Computed values

At the GGA-PBEsol level, monoclinic MgRh6Cu [C2/m] shows a D_calc of 10.76 g/cm³, a mean NN distance of 2.651 Å, a lattice parameter along the a axis of 8.497 Å, a cell parameter along the b axis of 3.780 Å, a c of 7.572 Å and a lattice parameter β (conventional cell) of 116.5 deg.

At the GGA-PBEsol level, orthorhombic Mg4GaPb [Imma] shows an average volume per atom of 24.4 Å³/atom.

At the HSE06 level, trigonal KAg3CdC6N6 [P312] shows a computed energy gap of 3.48 eV.

According to r2SCAN-L, orthorhombic Pt2NiZn [Pmmm] (no spin) has a density of states within about 0.4 eV of the Fermi energy of 1.290 states/eV per atom and a ΔE relative to the ferromagnetic (FM) start of 89.77 meV per Ni atom.

According to HSE06+BSE, rhombohedral NaAgC2N2 [R-3m] has a binding energy Eb of the lowest-energy direct exciton of 1.046 eV, a lowest bright exciton energy of 2.746 eV, a photon energy at which the absorption coefficient reaches 10 μm⁻¹ of 2.559 eV, a 589 nm reflectivity of 14.02 % and an optical constant n at 589 nm of 2.197.

According to HSE06+D3, SeO2 [P212121] (+2.4% shear strain between [100] and [001]) has a mean NN distance of 1.669 Å, a shortest O–neighbor distance in the first coordination shell of 1.613 Å and a distance from oxygen to the furthest atom in its first coordination sphere of 1.842 Å.

At the r²SCAN level, hexagonal BaMoSe3 [P63/mmc] (at 4 GPa) shows a total magnetic moment per atom of 0.28 μB per atom.

According to HSE06+BSE, monoclinic La2Si2O7 (lanthanum pyrosilicate) [C2/m] (remark: doubtful) has a binding energy Eb of the lowest-energy direct exciton of 0.843 eV and a RI at 589 nm (incl. excitons) of 1.835. In experiments on La2Si2O7 (phase not stated), the refractive index is 1.752 (at 589 nm, least principal value).

According to r²SCAN, rhombohedral B7N5P2 [R3m] (+1.5% biaxial strain in the (11-20) plane) has a density of states within about 0.4 eV of the Fermi energy of 0.050 states/eV per atom, an E_strain of 6.778 meV atom⁻¹ and an avg. in-plane stress (+ = tension) of 10.12 GPa.

At the SCAN level, monoclinic Zr2Ta2Ge3 [C2/m] (remark: doubtful: it includes the strain energy of another functional's geometry) shows a formation enthalpy of -0.46 eV per atom.

According to GGA-PBEsol, hexagonal URhIn [P-62m] (+0.5% biaxial strain in the (0001) plane) has an average volume per atom of 20.1 Å³/atom.

At the HSE06 level, Li2Lu2Pd2SiGe [R3m] shows an effective mass of electrons of 0.32 m0.

According to r2SCAN+rVV10, C3H5I5NNb [Pna21] has an effective mass of electrons of 3.57 m0.

According to AM05, trigonal ordered YAs0.5Sb0.5 [P3m1] (at 6 GPa) has a density of states within about 0.2 eV of the Fermi energy of 0.181 states/eV per atom.

According to vdW-DF-cx, In2GaAs3 [C2/m] (-1% biaxial strain in the (001) plane) has a density of states within about 0.4 eV of the Fermi energy of 0.312 states/eV per atom.

At the EV93 level, calcium ferrite-type CaAl2O4 (at 16 GPa) shows a computed energy gap of 5.24 eV.

At the optPBE-vdW level, trigonal Ti2VS4Te2 [P3m1] (on the lattice of W2VS4Te2) shows a total magnetic moment per atom of 0.11 μB per atom.

According to HSE06, RbBeP [P63/mmc] has a computed energy gap of 1.55 eV.

At the PET-OMAD-S (machine-learned potential) level, cubic La3Cu3Bi4 [I-43d] (+1% uniaxial strain along [110]) shows an E_strain of 0.623 meV atom⁻¹ and a tension-positive uniaxial stress of 0.824 GPa.

According to r²SCAN, triclinic ZnSnGePAs [P1] (+1% biaxial strain in the (001) plane) has an average volume per atom of 22.3 Å³/atom.

According to r²SCAN, cubic K2GeF6 (potassium germanium fluoride) [Fm-3m] has a θD^el of 256.0 K.

According to AM05, tetragonal Ru4CuGa5 [P4/mmm] has a density of states within about 0.2 eV of the Fermi energy of 0.634 states/eV per atom.

At the PBEsol+U level, Cs2UO4 [Cmmm] (+3% uniaxial strain along [100], other dimensions held) shows an E_strain of 2.578 meV atom⁻¹ and a tension-positive uniaxial stress of 1.029 GPa.

According to GGA-PBEsol, tetragonal WRhNi2 [I4/mmm] (-1% biaxial strain in the (100) plane) (remark: doubtful: the average over energy may be far from the value at the Fermi level itself, and can even change the other way) has a density of states within about 0.2 eV of the Fermi energy of 0.704 states/eV per atom.

At the vdW-DF-cx level, monoclinic RePtS2Se2 [Pm] shows a density of states within about 0.2 eV of the Fermi energy of 0.570 states/eV per atom.

According to r²SCAN, tetragonal Sr2Ca2AsBiO [I4mm] (-1.5% biaxial strain in the (110) plane) has an average volume per atom of 26.2 Å³/atom.

According to GGA-PBEsol, monoclinic Ag3MnF7 [Cm] has an average volume per atom of 13.8 Å³/atom.

According to OFR2, Zr3VGa2C2 [P-3m1] has a density of states within about 0.4 eV of the Fermi energy of 0.469 states/eV per atom.

At the LDA level, orthorhombic PtAg3Cu4 [Pmm2] (remark: doubtful: it includes the strain energy of another functional's geometry) shows a formation enthalpy of 0.04 eV per atom.

At the HSE06 level, trigonal PtCu5Al4 [P3m1] (remark: doubtful) shows a density of states within about 0.2 eV of the Fermi energy of 0.342 states/eV per atom.

At the r²SCAN level, trigonal ordered Cd0.625Hg0.375S [P3m1] (P3m1 order with 25% unlike pairs) shows a median ħω of optical transitions of 5.075 eV.

At the r²SCAN level, rhombohedral ordered Cd0.125Hg0.875Te [R3m] shows an average volume per atom of 35.5 Å³/atom.